Calculated properties

## orthorhombic Hf0.5Zr0.5O2 between TiN(111) electrodes with 5.6 more O per nm², added O atom (bonded to 1 Hf at 2.04 Å and 3 Ti at 2.13 to 2.15 Å; 1.2 Å outside the electrode's outer plane that the polarization points towards) at interstitial O (1.2 Å outside the electrode's outer plane that the polarization points towards) in a stack
r²SCAN ΔSCF results
remark: atoms' shifts narrowly missed their lab check; one small model of the interface; the oxide has a head-to-head domain wall; includes a wider rearrangement of the stack; atoms move off their sites; the shift's zero is unsure by a few tenths of an eV
O 1s BE shift with respect to the mean pristine orthorhombic Hf0.5Zr0.5O2 line between 3 and 5.5 Å from the metal: -0.38 eV